{"formula": "N occupying the oxygen site in amorphous 2:3:1 In-Ga-Zn oxide", "case": "site: O, original coordination: 2 Ga (1.84, 1.87 Å) + 1 In (2.07 Å), Fermi level: CBM, reference states: ½N2 and ½O2", "xc": "HISS", "remark": "a learned potential made the glass; not checked against measurements, and a related check on crystals missed; one site in one model", "formation energy at charge +1 [eV]": 6.89, "formation energy at charge -1 [eV]": 3.13}
{"formula": "RuH/Ru(0001)", "xc": "rev-vdW-DF2", "remark": "this method missed its lab check", "formation energy from bulk Ru and gaseous H2 [eV]": 0.96}
{"formula": "H adatom on the Rh(111) surface with an initial CH3 areal density of 7.9 nm⁻²", "case": "simulation cell of 1.01 nm² in the surface plane", "xc": "optB88-vdW//rev-vdW-DF2", "remark": "the same calculation in rev-vdW-DF2 missed its lab check on clean surfaces; the search may have missed a lower arrangement of the layer", "reaction energy of formation from gaseous H2 [eV]": -0.15, "ΔE_ads relative to the clean surface (positive = weaker adsorption) [eV]": 0.31}
{"formula": "Cl interstitial in amorphous In-Ga-Zn-O (In:Ga:Zn = 10:1:1)", "case": "where at charge -1 it settles as chloride, Cl forming a 2.37 Å bond to Zn and a 2.72 Å bond to In, Fermi level at the bottom of the conduction band, ½Cl2 as the reference state", "xc": "DD-PBE0", "remark": "a learned potential made the glass; not checked against measurements; one site in one model", "formation energy at charge -1 [eV]": -1.53}
{"formula": "Al(Me-amd)I adsorbed on Al/Ni-terminated NiAl(110)", "case": "Me-amd: N,N'-dimethylacetamidinate", "xc": "r2SCAN+rVV10//rev-vdW-DF2", "remark": "the same calculation in rev-vdW-DF2 missed its lab check", "energy of formation from Al(s), CH4(g), NH3(g), HI(g) and H2(g) [eV]": 1.04}
{"formula": "SiHN(CH3)2 adsorbate on TaSi2(10-12), Si-terminated", "xc": "r2SCAN+rVV10//rev-vdW-DF2", "remark": "the same calculation in rev-vdW-DF2 missed its lab check", "ΔE_f [CH4(g)/NH3(g)/SiH4(g)/H2(g) reference] [eV]": 0.36}
{"formula": "O_i near the a-HfO2/a-InGaZn4O7 interface", "case": "2.8 Å into the amorphous InGaZn4O7 from interface 1, bonded to 1 In + 1 O + 1 Zn at charge +1, bonded to 1 Ga + 3 Zn at charge -2, Fermi level at the VBM of amorphous InGaZn4O7, against O2 molecules", "xc": "r2SCAN", "remark": "one site in one model; its depth differs with its charge; not checked against measurements", "formation energy of the defect with charge q = -2 [eV]": 2.67}
{"formula": "CHCHCHCHCHC/Co(0001)", "xc": "RPBE//rev-vdW-DF2", "remark": "the same calculation in rev-vdW-DF2 missed its lab check", "ΔE_form (ref. CH4(g) and H2(g)) [eV]": 8.36}
{"formula": "an O vacancy near the interface of Al2O3 on Al0.25Ga0.75N(0001)", "case": "1.1 Å into the amorphous Al2O3 from interface 2, the N face, (000-1), of Al0.25Ga0.75N against Al2O3, at a site bonded to 3 Al, Fermi level at the VBM of Al0.25Ga0.75N, against O2 molecules", "xc": "HISS", "remark": "one site in one model; a nearby site is lower; a lower state of another sort isn't counted; a lower structure may be missing; not checked against measurements", "formation energy of the defect with charge q = +2 [eV]": 2.06}
{"formula": "a-Ga-Zn-O (Ga:Zn = 1:1) containing an O_i defect", "case": "site of a peroxide dumbbell at defect charge 0, one O lying 1.88 Å from Ga and 1.99 Å from Zn, its partner 1.98 and 1.98 Å from two Zn atoms, Fermi level at E_C, half of one O2 molecule as reference", "xc": "HSE06", "remark": "a learned potential made the glass; not checked against measurements, and a related check on crystals missed; a single hole may be bound too weakly; one site in one model", "formation energy at charge -1 [eV]": 0.37}
{"formula": "O vacancy near the interface between monoclinic HfO2(001) and amorphous SiO2, HfO2 on top", "case": "0.6 Å into the amorphous SiO2 from interface 2, at a site bonded to 1 Hf + 1 Si, Fermi level at the VBM of monoclinic HfO2, against O2 molecules", "xc": "HSE06", "remark": "one site in one model; not checked against measurements", "formation energy of the defect with charge q = +1 [eV]": 2.39, "formation energy of the defect with charge q = 0 [eV]": 5.49, "formation energy of the defect with charge q = -1 [eV]": 10.77, "formation energy of the defect with charge q = -2 [eV]": 16.58}
{"formula": "CN on Si-terminated CoSi2(111) with 16.1 preadsorbed Si atoms per nm²", "case": "simulation cell of 1.12 nm² in the surface plane", "xc": "rev-vdW-DF2", "remark": "this method missed its lab check on clean surfaces", "E_f [CH4(g)/NH3(g)/H2(g) reference] [eV]": 2.57, "ΔE_ads relative to the clean surface (positive = weaker adsorption) [eV]": 0.06}
{"formula": "F on O's site in amorphous In-Ga-Zn oxide (In:Ga:Zn = 2:1:3)", "case": "at an O site originally bonded to Ga at 1.89 Å, In at 2.09 Å, In at 2.19 Å, Fermi level at the conduction band minimum, against ½F2 and ½O2", "xc": "r2SCAN", "remark": "a learned potential made the glass; not checked against measurements; one site in one model; may include the glass's own relaxation; includes a lasting rearrangement of the glass", "formation energy at charge +1 [eV]": -1.91}
{"formula": "NCCN adsorbed on Ir(111)", "xc": "optB88-vdW//rev-vdW-DF2", "remark": "the same calculation in rev-vdW-DF2 missed its lab check", "E_f [NH3(g)/CH4(g)/H2(g) reference] [eV]": 5.14}
{"formula": "W(CO)/W(110)", "xc": "optB88-vdW//rev-vdW-DF2", "remark": "the same calculation in rev-vdW-DF2 missed its lab check", "formation energy (reference phases: W(s), CH4(g), H2O(g), H2(g)) [eV]": 1.82}
{"formula": "adsorbed cyclic C(CH2CH3)(SiI2)CHCHCHCH on the NiSi(111) surface exposing both Ni and Si", "xc": "rev-vdW-DF2", "remark": "this method missed its lab check", "ΔE_f [CH4(g)/SiH4(g)/HI(g)/H2(g) reference] [eV]": 2.96}
{"formula": "interstitial O in amorphous In-Ga-Zn oxide (In:Ga:Zn = 5:1:3)", "case": "at a site where it rests at charge 0 as a peroxide ion, with O bonded to In at 2.15 Å, In at 2.15 Å, Ga at 2.33 Å, and O bonded to Ga at 1.91 Å, In at 2.51 Å, Fermi level at the conduction band minimum, against ½O2", "xc": "DD-PBE0", "remark": "a learned potential made the glass; not checked against measurements, and a related check on crystals missed; a single hole may be bound too weakly; one site in one model", "formation energy at charge -1 [eV]": 0.08}
{"formula": "one N atom replacing one O atom in a-InGaZnO4 at a reduced density of 4.75 g/cm³", "case": "site: O, original neighbors: Ga 1.84 Å, Ga 2.02 Å, In 2.25 Å, Zn 2.35 Å, Fermi level: CBM, reference states: ½N2 and ½O2", "xc": "HSE06 (relaxed in HSE06)", "remark": "a learned potential made the glass; not checked against measurements, and a related check on crystals missed; one site in one model", "formation energy at charge +1 [eV]": 5.57, "formation energy at charge 0 [eV]": 4.69, "formation energy at charge -1 [eV]": 3.68}
{"formula": "an interstitial O2 molecule in amorphous In-Ga-Zn oxide (In:Ga:Zn = 1:1:4)", "case": "at a site beside a void where it rests at charge 0 as a triplet O2 molecule, with O bonded to no metal, and O bonded to no metal, Fermi level at the conduction band minimum, against O2 gas", "xc": "r2SCAN", "remark": "a learned potential made the glass; not checked against measurements, and a related check on crystals missed; without dispersion; one site in one model", "formation energy at charge 0 [eV]": 0.08, "formation energy at charge -1 [eV]": -0.46}
{"formula": "Ni(PF3)3 adsorbed on Si-terminated NiSi2(111)", "xc": "RPBE//rev-vdW-DF2", "remark": "the same calculation in rev-vdW-DF2 missed its lab check", "formation energy (reference phases: Ni(s), HF(g), PH3(g), H2(g)) [eV]": -3.79}
{"formula": "AlH(N(CH3)2)* on Al-terminated Al3Ti(110)", "xc": "RPBE//rev-vdW-DF2", "remark": "the same calculation in rev-vdW-DF2 missed its lab check", "formation energy (reference phases: Al(s), CH4(g), NH3(g), H2(g)) [eV]": 1.45}
{"formula": "NbF2 adsorbate on NbSi2(10-12), Si-terminated", "xc": "r2SCAN+rVV10//rev-vdW-DF2", "remark": "the same calculation in rev-vdW-DF2 missed its lab check; the surface itself rearranges", "formation energy relative to Nb(s), HF(g) and H2(g) [eV]": -3.18}
{"formula": "Zr(N(CH3)2)2 adsorbed on Si-terminated ZrSi2(021) (axes c < a < b)", "xc": "RPBE//rev-vdW-DF2", "remark": "the same calculation in rev-vdW-DF2 missed its lab check", "formation energy (reference phases: Zr(s), CH4(g), NH3(g), H2(g)) [eV]": 3.00}
{"formula": "CH3CH2O/Ni(111)", "xc": "rev-vdW-DF2", "remark": "this method missed its lab check", "E_f [CH4(g)/H2O(g)/H2(g) reference] [eV]": 0.92}